First-principles data

r2SCAN+rVV10 run on O3 adsorbed on a fluorinated MgO(111) surface with 13.1 F per nm² in bridging sites, molecularly adsorbed at 1.09 per nm² finished: deformation energy of the substrate = 0.00 eV, E_def(adsorbate) = 0.00 eV, interaction energy of adsorbate and substrate frozen in their adsorbed geometries = -0.18 eV, non-local van der Waals contribution to the adsorption energy = -0.11 eV, change in zero-point energy upon adsorption = 0.02 eV, largest harmonic wavenumber of the adsorbed species = 1241 cm^-1
DFT (r2SCAN) run on monoclinic zirconia, Ba incorporated on the Zr sublattice (Ba_Zr), overall spin moment 0 μB when the defect charge is 0, 1 μB when it is -1 (remark: one charge is never the lowest (negative U); from an extrapolated curve; such values missed their lab check) finished: Franck–Condon relaxation energy in charge state 0 after a vertical transition from charge state -1 = 2.13 eV, S (q = 0, from the q = -1 geometry) = 47, Franck–Condon relaxation energy in charge state -1 after a vertical transition from charge state 0 = 3.59 eV, S (q = -1, from the q = 0 geometry) = 120
HSE06 on r2SCAN geometries run on amorphous In-Zn oxide (In:Zn = 2:1), In atom (neighbours O at 2.08, 2.10, 2.11, 2.14 and 2.63 Å; H at 1.98 Å; nearest metal In at 3.31 Å; 1.98 Å from the defect) at an O vacancy holding two H (charge +2; as one H on metal and a hydroxyl; the missing O was bonded to 3 In and 1 Zn; nearest metals In at 2.1 Å, In at 2.1 Å, In at 2.6 Å, Zn at 2.9 Å and In at 3.2 Å) (remark: such values missed their lab check, which had only other elements; a learned potential made the glass) finished: C_Q(¹¹⁵In) = 208 MHz, EFG tensor asymmetry = 0.79
optB88-vdW//rev-vdW-DF2 run on reaction CH3* → CH2* + H* on Si-terminated Mo3Si(110) precovered with 7.4 CH3 per nm², slab area 1.35 × 10⁻¹⁴ cm² per cell (remark: the same calculation in rev-vdW-DF2 missed its lab check on clean surfaces' barriers; the layer rearranges into a lower form than its reference; the layer has a lower arrangement that the search missed; the barrier may be too high, as the path starts above the reactants' lowest state) finished: reverse reaction barrier with respect to separately adsorbed products = 0.66 eV
hybrid DFT (HSE06) run on alpha-Al2O3 in R-3c, Ca on Al's site next to Cl on O's site, charge +2, spin 1, about C1 symmetry, nucleus: Al with 6 O at 1.80 to 2.11 Å, 5.9 Å from the atom with the most spin (remark: the isotropic part lacks core polarization) finished: principal ²⁷Al hyperfine coupling of smallest magnitude = -12.5 MHz, intermediate-magnitude principal component of A(²⁷Al) = -13.4 MHz, largest-magnitude principal component of A(²⁷Al) = -13.7 MHz
harmonic transition-state theory on RPBE//rev-vdW-DF2 run on the reaction SiBrN(CH3)2* → SiN(CH3)2* + Br* on Si-terminated Mo5Si3(110) finished: log10 of the rate constant of the forward reaction in s⁻¹ at 200 °C = 9.4, log10 of the rate constant of the forward reaction in s⁻¹ at 300 °C = 10.0, log10 of the rate constant of the forward reaction in s⁻¹ at 400 °C = 10.4, 300 °C reverse rate constant per site at unit coverages, log10(k/s⁻¹) = 3.9
PBEsol ΔSCF on r2SCAN+rVV10 geometries run on bare Ge(100), with buckled dimers (p(2×2)), surface Ge atom (bonded to 3 Ge, and to N of the adsorbate; 0.7 Å below the adsorbate-free surface's top heavy atom) beside intact adsorbed N2H4, coverage 0.78 per nm² (remark: a 3p hole stands in for the 3d one) finished: Ge 3d5/2 BE (vs. E_vac of the adsorbate-free surface, one-point calibration to experiment) = 34.15 eV, Ge 3d5/2 binding energy shift relative to the substrate peak = 0.33 eV
rev-vdW-DF2 run on unmodified GaN (10-10) surface, ordered monolayer of the thiol C6H6S (R-SH → RS* + H*, R = phenyl, H* on a surface anion), Γ = 3.04 molecules nm⁻², 1/cell (remark: this kind of calculation missed its lab check; such tilts were far too large) finished: chain tilt θ_t away from the perpendicular to the surface = 58 degrees
RPBE//r2SCAN+rVV10 run on H-covered Si(001)-2×1, neutral Ga atom on Si's site, 2.36 nm² cell (remark: r2SCAN+rVV10 missed its lab check; a state is metallic, and so sensitive to the k-mesh) finished: energy to move the atom from the ninth to the sixth atomic layer, negative if favourable = -0.01 eV, segregation energy from the ninth atomic layer to the top atomic layer, with that site's H gone to the gas as ½ H2 (negative if favourable) = -0.37 eV
DD-r2SCAN run on 2H-molybdenum disulfide in P63/mmc, Cl incorporated on the S sublattice (Cl_S), overall spin moment 0 μB when the defect charge is +1, 1 μB when it is 0 (remark: such values missed their lab check) finished: photon energy of vertical emission on electron capture at charge +1, if radiative = 0.40 eV, vertical optical ionization energy, electron to the conduction band, initial charge state 0 = 0.81 eV, vertical optical emission energy, defect to valence band, charge 0 before capture = 0.56 eV, vertical absorption energy for exciting a valence band electron to the defect at charge +1 = 0.97 eV
r2SCAN+rVV10 run on Al3O3N in the amorphous state, reaction Al-N + NH3 → Al-NH2 + H-N of one molecule with one Al-N bond, at one 1.88 Å bond picked for a low transition state and for a low product, with the attacked Al bonded to 4 O and 1 N, and the leaving N to 4 Al at angles of 89°, 109° and 110° to the bond, with the molecule beside it, before it reacts (remark: a learned potential made the glass; other bonds change too) finished: distance between the attacked Al and the leaving N = 1.89 Å, interatomic distance from the attacked Al center to the N of the reacting molecule = 2.85 Å, separation of the migrating hydrogen from the molecule-derived nitrogen = 1.03 Å, N···H distance (leaving atom to transferred atom) = 3.26 Å
rev-vdW-DF2 run on Ru(0001) with hcp-site O at one-quarter-monolayer coverage in a (2×2) arrangement, band of the skeletal bend at N bonded to two C and two Ru (mixed with the rock of CH3 bonded to N; symmetric Ru-N stretch of N bonded to two C and two Ru; the highest in wavenumber of 3 such; one mode per cell) at the reacting site after the step Ti(NMe2)4 → Ti(NMe2)3* + NMe2*, computational cell 1.0 nm² in area (remark: such values missed their lab check in r2SCAN+rVV10; the product may have lower forms) finished: band position (harmonic approximation) = 513 cm^-1